- α-Al2O3 (R-3c), Pt on Al's site, charge -1, spin 1, about C3 symmetry, nucleus: O with 3 Al at 1.81 to 1.95 Å and 1 Pt at 2.22 Å, 2.22 Å from the atom with the most spin, mean of 3 alike: r2SCAN on HSE06 geometries quadrupole coupling eQVzz/h of ¹⁷O 2.06 MHz, net spin on the atom (in its Voronoi cell) 0.108 electrons
- monoclinic HfO2 (P21/c), N on O's site next to Sc on Hf's site, charge -1, spin 1/2, on the O site with 4 Hf at a mean 2.20 Å, about C1 symmetry, nucleus: O with 2 Hf at 2.04 to 2.10 Å and 1 Sc at 2.07 Å, 2.63 Å from the atom with the most spin, mean of 2 alike: r2SCAN on HSE06 geometries (remark: this charge is never the stable one; the sign means little, as η is near 1) quadrupole coupling eQVzz/h of ¹⁷O -0.90 MHz
- HfZrO4 (Pc), W on Hf's site next to interstitial O, polar orthorhombic phase, Hf and Zr in alternate (001) planes, charge +1, spin 1/2, about C1 symmetry, nucleus: O with 1 Hf at 1.97 Å and 2 Zr at 2.01 to 2.08 Å, 2.48 Å from the atom with the most spin: r2SCAN on HSE06 geometries (remark: this charge is never the stable one) quadrupole coupling eQVzz/h of ¹⁷O 1.00 MHz, net spin on the atom (in its Voronoi cell) 0.015 electrons